Computed values

Formula; Space group; Theory; Result
Mn2Ir; Cmcm; r²SCAN, by a search for non-collinear orders; net moment with spins free to turn 0.00 μB per formula unit
YScSe3; Cmcm, #63; r2SCAN meta-GGA; energy of formation -2.06 eV/atom